First-principles data

P2HF5 (P1); r²SCAN+D4; mass density: 2.14 g/cm^3; decomposition energy ΔEd (compound minus competing phases): 125 meV per atom
NaMg2InTe4 (Pmn21); r²SCAN+rVV10; E_f: -0.86 eV/atom
VNaF6 (R-3); r²SCAN+rVV10; V/N: 11.8 Å³/atom
Ta3TiC4 (I4/mmm); DFT (r2SCAN); magnetization M: 0.00 μ_B/atom